Task: estimate the r2SCAN meta-GGA result for the inversion domain boundary of the type IDB* on (10-10) in hexagonal SiC (P63mc).
Answer: dilatation normal to the fault plane 0.028 Å

Task: estimate the r2SCAN meta-GGA result for the I2 stacking fault on (0001) in a random wurtzite Ga0.25Al0.75N alloy (without segregation).
Answer: dilatation normal to the fault 0.043 Å

Task: estimate the r2SCAN meta-GGA result for the coherent twin boundary on (111) in cubic GaAs (F-43m) (a rotation twin, with 2×10²⁰ free holes per cm³).
Answer: dilatation normal to the fault plane 0.023 Å

Task: estimate the r2SCAN meta-GGA result for the coherent twin boundary on (111) in cubic ZnSe (F-43m) (a rotation twin, under 2% tensile biaxial strain in the plane).
Answer: dilatation normal to the fault plane 0.015 Å and electron potential-energy step across the fault, towards the cation face 0.016 eV

Task: estimate the r2SCAN meta-GGA result for the inclusion of four hexagonally stacked layers on (111) in cubic InSb (F-43m) (both faces together).
Answer: dilatation normal to the fault plane 0.05 Å and electron potential-energy step across the fault, towards the cation face -0.001 eV

Task: estimate the r2SCAN meta-GGA result for the I2 stacking fault on (0001) in Hf (P63/mmc) (under 3% compressive strain along the plane's normal, counting the work against that constant stress) (remark: rough).
Answer: dilatation normal to the fault plane 0.10 Å

Task: estimate the r2SCAN meta-GGA result for the antiphase boundary on (110) in cubic GaP (F-43m) (after sliding sideways from the ideal structure, with 2×10²⁰ free holes per cm³).
Answer: dilatation normal to the fault plane 0.01 Å

Task: estimate the r2SCAN meta-GGA result for the coherent twin boundary on (111) in cubic InP (F-43m) (a rotation twin, with 2×10²⁰ free holes per cm³).
Answer: dilatation normal to the fault plane 0.013 Å

Task: estimate the r2SCAN meta-GGA result for the I2 stacking fault on (0001) in Ru (P63/mmc) (under 2% compressive biaxial strain in the plane) (remark: rough).
Answer: dilatation normal to the fault plane 0.07 Å

Task: estimate the r2SCAN meta-GGA result for the midpoint of the slip by 1/6[11-2] on (111) in cubic Cu (Fm-3m) (in a short supercell) (remark: rough).
Answer: dilatation normal to the fault plane 0.06 Å

Task: estimate the r2SCAN meta-GGA result for the GSF configuration at 50% of the 1/6[11-2] slip vector on (111) in a chemically disordered fcc Al0.917Ga0.083 alloy (without segregation) (remark: rough).
Answer: dilatation normal to the fault 0.11 Å

Task: estimate the r2SCAN meta-GGA result for the coherent twin boundary on (111) in cubic Au (Fm-3m) (under 2% tensile biaxial strain in the plane) (remark: rough).
Answer: dilatation normal to the fault plane 0.03 Å

Q: What does r2SCAN meta-GGA give for the extrinsic stacking fault on (0001) in hexagonal Y (P63/mmc) (remark: rough)?
A: The dilatation normal to the fault plane is 0.18 Å.

Task: estimate the r2SCAN meta-GGA result for the I2 stacking fault on (0001) in hexagonal CdS (P63mc).
Answer: dilatation normal to the fault plane 0.011 Å and electron potential-energy step across the fault, towards the cation face -0.079 eV

Task: estimate the r2SCAN meta-GGA result for the (111) planar fault of intrinsic type in a random face-centered cubic Cu0.917Mg0.083 alloy (without segregation) (remark: rough).
Answer: dilatation normal to the fault 0.00 Å

Q: What does r2SCAN meta-GGA give for the coherent twin boundary on (111) in cubic Cu3Au (Pm-3m) (under 2% tensile biaxial strain in the plane) (remark: rough)?
A: The dilatation normal to the fault plane is 0.00 Å.

Q: What does r2SCAN meta-GGA give for the midpoint of the slip by 1/3[1-100] on (0001) in a random hcp Ru0.833Pt0.167 alloy (without segregation) (remark: rough)?
A: The dilatation normal to the fault is 0.10 Å.

Q: What does r2SCAN meta-GGA give for the extrinsic stacking fault on (0001) in hexagonal Zr (P63/mmc) (remark: rough)?
A: The dilatation normal to the fault plane is 0.06 Å.

Task: estimate the r2SCAN meta-GGA result for the intrinsic stacking fault on (111) in a random fcc Cu0.917Ag0.083 alloy (without segregation) (remark: rough).
Answer: dilatation normal to the fault 0.02 Å

Q: What does r2SCAN meta-GGA give for the inversion domain boundary of the type IDB* on (10-10) in hexagonal InN (P63mc) (with 10×10²⁰ free electrons per cm³)?
A: The dilatation normal to the fault plane is 0.06 Å.

Task: estimate the r2SCAN meta-GGA result for the midpoint of the slip by 1/6[11-2] on (111) in a random fcc Al0.833Mg0.167 alloy (without segregation) (remark: rough).
Answer: dilatation normal to the fault 0.09 Å

Task: estimate the r2SCAN meta-GGA result for the intrinsic stacking fault on (111) in cubic AlSb (F-43m) (under 3% compressive strain along the plane's normal, counting the work against that constant stress).
Answer: dilatation normal to the fault plane 0.046 Å and electron potential-energy step across the fault, towards the cation face 0.008 eV

Task: estimate the r2SCAN meta-GGA result for the extrinsic stacking fault on (111) in C (Fd-3m).
Answer: dilatation normal to the fault plane 0.056 Å

Q: What does r2SCAN meta-GGA give for the antiphase boundary on (110) in cubic RuSi (Pm-3m) (with a shift of 1/2[1-11], after sliding sideways from the ideal structure) (remark: rough)?
A: The dilatation normal to the fault plane is 0.13 Å.

Task: estimate the r2SCAN meta-GGA result for the extrinsic stacking fault on (111) in cubic BeSe (F-43m).
Answer: dilatation normal to the fault plane 0.034 Å and electron potential-energy step across the fault, towards the cation face -0.011 eV

Q: What does r2SCAN meta-GGA give for the intrinsic stacking fault on (111) in a random zinc-blende Cd0.75Zn0.25Te alloy (without segregation)?
A: The dilatation normal to the fault is 0.02 Å.

Task: estimate the r2SCAN meta-GGA result for the (111) planar fault of intrinsic type in a random face-centered cubic Ag0.25Au0.75 alloy (without segregation) (remark: rough).
Answer: dilatation normal to the fault 0.04 Å